Calculated properties

The Sc_{Mg}-H_{i} complex in magnesium oxide MgO (charge +1, spin 1/2, about C3v symmetry, nucleus: Mg with 1 H at 1.88 Å and 6 O at 2.04 to 2.24 Å, 1.88 Å from the atom with the most spin, mean of 3 alike) was studied in HSE (remark: this charge is never the stable one), where its quadrupole coupling eQVzz/h of ²⁵Mg equals 0.59 MHz, its net spin on the atom (in its Voronoi cell) equals -0.002 electrons, its net s spin on the atom (in its PAW sphere) equals -0.001 electrons and its net d spin on the atom (in its PAW sphere) equals 0.001 electrons.